TiSi2 (space group Fddd), (113) surface, outer planes as cut: Si/Si/Si/Ti at depths of 0.0/0.2/0.8/1.0 Å, axes: 4.8 × 8.3 × 8.5 Å by rev-vdW-DF2 (remark: not checked against measurements) -> work function 4.85 eV; vs measured: TiSi2 (Fddd): work function 3.95 eV
NiSi (space group Pnma), (011) surface, outer planes as cut: Si2/Ni2/Ni2/Si2 at depths of 0.0/0.8/1.1/1.9 Å, axes: 5.2 × 3.4 × 5.6 Å by rev-vdW-DF2 (remark: not checked against measurements) -> work function 4.86 eV; vs measured: NiSi (Pnma): work function 4.82 eV
Rh(111) with 0.25 ML of adsorbed I by DFT (PBEsol) (remark: the added element's arrangement is assumed) -> work function 4.19 eV
NiAl (space group Pm-3m), (2 -1 1) surface, unreconstructed, vicinal to Al-ended (100), lowest-energy edge termination in PBEsol at midway chemical potentials, whose least coordinated atom is Al with 6 neighbours, stoichiometric by DFT (PBEsol) (remark: not checked against measurements) -> work function 4.03 eV
TaSi2 (space group P6422), (10-11) surface, outer planes as cut: Si/Si/Si/TaSi at depths of 0.0/0.1/0.7/1.2 Å by r²SCAN+rVV10//rev-vdW-DF2 (remark: not checked against measurements) -> work function 5.03 eV; vs measured: TaSi2 (P6222): work function 4.71 eV (298 K)
NiSi2, (221) surface, fluorite structure, unreconstructed, terrace ending in a whole Si-Ni-Si layer, vicinal to (111), lowest-energy edge termination in PBEsol at midway chemical potentials, whose least coordinated atom is Ni with 6 neighbours, stoichiometric by DFT (PBEsol) (remark: not checked against measurements) -> work function 4.70 eV
CuAl2 (space group I4/mcm), (101) surface, outer planes as cut: Al/Cu/Al/Al at depths of 0.0/0.3/0.7/1.9 Å, axes: 6.0 × 6.0 × 4.9 Å by optB88-vdW//rev-vdW-DF2 (remark: not checked against measurements) -> work function 4.69 eV
Ru (space group P63/mmc), (4-1-30) surface, miscut from (10-10), no reconstruction, short first interlayer spacing on the terrace, lowest-energy step-edge termination (PBEsol), minimum coordination number 7 at Ru by r²SCAN+rVV10 on rescaled PBEsol geometries (remark: not checked against measurements; run without spin, though a magnetic state lies lower) -> work function 4.65 eV; vs measured: Ru (hcp, P63/mmc): work function 4.52 eV (photoelectric)